| Crystal | Symmetry | Case | Method | Vacuum work function [eV] |
|---|---|---|---|---|
| Mo5N6 | P63/mcm | (11-23) surface | r²SCAN | 4.06 |
| ZrCu2Zn3 | P6/mmm | (11-21) surface | r²SCAN | 4.42 |
| Al4Fe3Ni | Pmma | (001)-oriented surface | r²SCAN | 4.61 |
| Pd5Ti2 | C2/c | (201)-oriented surface | r²SCAN | 4.54 |
| AlCuPt2 | P4/mmm | (221)-oriented surface | r²SCAN | 4.77 |
| Cu2Ni4PbV | I-4m2 | (001)-oriented surface, spin-unpolarized | r²SCAN | 4.12 |
| BaInPdPtTl | P4/nmm | (103)-oriented surface | r²SCAN | 3.44 |
| Ir4Re3 | P63/m | (21-31)-oriented surface | r²SCAN | 5.26 |
| Cu2KSi2 | I4/mmm | (105)-oriented surface | r²SCAN | 2.66 |
| Al3C3La2Zr4 | C2/m | (100)-oriented surface | r²SCAN | 3.18 |
| Cu2MnTi2Zn2 | I4/mmm | (001)-oriented surface | r²SCAN | 4.09 |
| Ag4ScSn3Te8 | R-3m | (10-17) surface | r²SCAN | 4.86 |
| MgPtCd | F-43m | (110) surface | r²SCAN | 4.01 |
| Co6GaW | Fm-3m | (110)-oriented surface | r²SCAN | 4.59 |
| Fe6Ga2B | P-62m | (10-10) surface | r²SCAN | 4.58 |
| Ag2B2CaNaPt6 | P6/mmm | (10-12)-oriented surface | r²SCAN | 4.46 |
| Ca2O7Ti4 | I4/mmm | (001)-oriented surface | r²SCAN | 2.52 |
| Fe2Pd5 | C2/c | (11-3) surface | r²SCAN | 4.71 |
| tungsten diboride (WB2) | R-3m | (11-20)-oriented surface | r²SCAN | 4.60 |
| GeOs5Ti4 | C2/m | (510)-oriented surface | r²SCAN | 4.78 |
| O12Ta2Y5 | C2/m | (11-1)-oriented surface | r²SCAN | 2.84 |
| Ge2Ir2La | P4/nmm | (101)-oriented surface | r²SCAN | 3.31 |
| Ni2Pt7 | Immm | (110)-oriented surface | r²SCAN | 5.45 |
| Al4Zn3Zr | P4/mmm | (113)-oriented surface | r²SCAN | 4.15 |
| MnPV | Pnma | (101)-oriented surface | r²SCAN | 4.36 |
| NiScSi2Ti | C2/m | (31-1)-oriented surface, spin-unpolarized | r²SCAN | 4.10 |
| Ni4ScSi | Cmmm | (131)-oriented surface, spin-unpolarized | GGA-PBEsol | 4.52 |
| RuIrZn6 | P-3m1 | (0001) surface | r²SCAN | 4.69 |
| Al2SiZr | I4/mmm | (101)-oriented surface | r²SCAN | 4.32 |
| La2Ru | I4/mmm | (001)-oriented surface | r2SCAN+rVV10 | 3.19 |
| Ho2Pt | I4/mcm | (211)-oriented surface | r²SCAN | 3.26 |
| Ti6TaRu7 | R-3 | (01-12) surface | r²SCAN | 3.90 |